DFT results

compound	space group	case	functional	result
CoNi<sub>3</sub>Cu<sub>4</sub>	Cmm2	-	BEEF-vdW	electronic DOS in a window of about ±0.4 eV centered on the Fermi energy 1.064 states/eV per atom; spin polarization P close to the Fermi level -52.79 %; largest single-site spin moment (m<sub>max</sub>) 1.603 μ_B
Sc<sub>2</sub>TiSnN	P4/mmm	-	r2SCAN+rVV10	electronic DOS in a window of about ±0.4 eV centered on the Fermi energy 0.778 states/eV per atom
TiVN	P3m1	neutral v<sub>N</sub>, 27 atoms/cell	HISS	electronic DOS in a window of about ±0.4 eV centered on the Fermi energy 0.331 states/eV per atom
gamma-MoC	-	-	r2SCAN+SOC	electronic DOS in a window of about ±0.4 eV centered on the Fermi energy 0.214 states/eV per atom
NiZnAs	P4/nmm	-	r2SCAN+rVV10	electronic DOS in a window of about ±0.4 eV centered on the Fermi energy 0.425 states/eV per atom
GeTiTe<sub>3</sub>	-	2D slab	LDA	electronic DOS in a window of about ±0.4 eV centered on the Fermi energy 0.712 states/eV per atom; spin polarization P close to the Fermi level 25.75 %; largest single-site spin moment (m<sub>max</sub>) 0.333 μ_B
YRuZn2	I4/mmm	neutral Ru vacancy, 32-atom cell	WC	electronic DOS in a window of about ±0.4 eV centered on the Fermi energy 0.416 states/eV per atom
A15 Nb<sub>3</sub>In	-	Ni<sub>In</sub>, 1 out of 8	HSE06	electronic DOS in a window of about ±0.4 eV centered on the Fermi energy 0.960 states/eV per atom
PdIn	Pm-3m	Sn<sub>Pd</sub>, 1 out of 16	PBEsol	electronic DOS in a window of about ±0.4 eV centered on the Fermi energy 0.338 states/eV per atom
TiNbAl<sub>2</sub>	P4/mmm	Hf<sub>Nb</sub>, 1 out of 8	HSE06	electronic DOS in a window of about ±0.4 eV centered on the Fermi energy 0.446 states/eV per atom
Heusler MgNi<sub>2</sub>Sb	-	Mn<sub>Ni</sub>, 1 out of 16	r2SCAN	electronic DOS in a window of about ±0.4 eV centered on the Fermi energy 0.426 states/eV per atom; spin polarization P close to the Fermi level 1.10 %; total spin moment per cell 3.682 μ_B; largest single-site spin moment (m<sub>max</sub>) 3.662 μ_B
D022 TaPd3	I4/mmm	Mo substituting for Pd (site 1 of 2), 1 in 27	HSE12s	electronic DOS in a window of about ±0.4 eV centered on the Fermi energy 0.344 states/eV per atom
RuCo<sub>5</sub>Al<sub>6</sub>	Cmmm	-	r2SCAN	electronic DOS in a window of about ±0.4 eV centered on the Fermi energy 0.272 states/eV per atom
Fe10Si	C2/m	-	r2SCAN	electronic DOS in a window of about ±0.4 eV centered on the Fermi energy 0.560 states/eV per atom; spin polarization P close to the Fermi level -35.85 %; largest single-site spin moment (m<sub>max</sub>) 2.715 μ_B
Cu2ZnAlTe4	Fmm2	-	HSE06	electronic DOS in a window of about ±0.4 eV centered on the Fermi energy 0.314 states/eV per atom
SrMgAuAg	R3m	-	MS-PBEl	electronic DOS in a window of about ±0.4 eV centered on the Fermi energy 0.427 states/eV per atom